Computed values

DFT-r2SCAN predicts that the Mg interstitial in hawleyite (cadmium monosulfide) has a shortest Mg–S bond length, q = +2 of 2.44 angstrom.

r2SCAN+rVV10 predicts that Mg substituting for Mo in 2H-moly disulfide (space group P63/mmc) has a shortest Mg–S bond length, q = 0 of 2.48 angstrom, a magnitude of the Mg displacement from its lattice site for defect charge 0 of 0.01 angstrom, a shortest Mg–S bond length, q = -1 of 2.47 angstrom and a magnitude of the Mg displacement from its lattice site for defect charge -1 of 0.02 angstrom.